Computed values

According to r²SCAN, hexagonal Ga$_4$MgY in P-6m2 has an avg. Bader vol. (Y) of 16.6 Å3, an avg. Bader vol. (Mg) of 6.5 Å3 and an avg. Bader vol. (Ga) of 22.7 Å3.
At the r²SCAN level, orthorhombic Ir$_3$ZrMg$_2$ in Cmmm shows an intraband plasma frequency of 5.47 eV, a Fermi-surface rms average of v$_F$ of 8.45 ×10⁵ m/s, an electrical resistivity times electron MFP of 14.4 ×10⁻¹⁶ Ω m², a minimum plasma frequency of 5.39 eV, a maximum plasma frequency of 5.57 eV and a ρλ along the most favorable axis of 14.1 ×10⁻¹⁶ Ω m².
According to r2SCAN+U+rVV10, monoclinic TiCsCl$_3$ in C2/m has an elastic stiffness constant C$_{11}$ of 37.1 GPa, an elastic stiffness constant C$_{12}$ of 12.4 GPa, an elastic stiffness constant C$_{13}$ of 8.4 GPa, an elastic stiffness constant C$_{22}$ of 38.0 GPa, an elastic stiffness constant C$_{23}$ of 8.0 GPa and an elastic stiffness constant C$_{33}$ of 49.6 GPa.
According to r²SCAN, triclinic SrZnSnP$_2$O$_8$ in P-1 has an elastic stiffness constant C$_{24}$ of 3.5 GPa, an elastic stiffness constant C$_{25}$ of -3.1 GPa, an elastic stiffness constant C$_{26}$ of 5.7 GPa, an elastic stiffness constant C$_{34}$ of -6.6 GPa, an elastic stiffness constant C$_{35}$ of -13.1 GPa and an elastic stiffness constant C$_{36}$ of 11.9 GPa.
At the r²SCAN level, Y4CoB14 in P4/mnc shows a Fermi-level DOS projected onto Y 4d orbitals (per eV per Y atom) of 0.42, a Fermi-level DOS projected onto Co 3d orbitals (per eV per Co atom) of 1.19 and a Fermi-level DOS projected onto B 2p orbitals (per eV per B atom) of 0.13.
At the r2SCAN+rVV10 level, trigonal Bi$_3$SCl$_7$ in P3m1 shows an avg. Bader vol. (Bi) of 20.9 Å3, an avg. Bader vol. (S) of 31.4 Å3 and an avg. Bader vol. (Cl) of 33.0 Å3.
According to r²SCAN, tetragonal Mn$_4$MoV$_5$ in P4/mmm has a volume per atom of 13 Å^3/atom.
According to r²SCAN, orthorhombic FeMoWB$_2$ in Imm2 has a N(E$_F$) including spin-orbit coupling of 0.39 per eV per atom.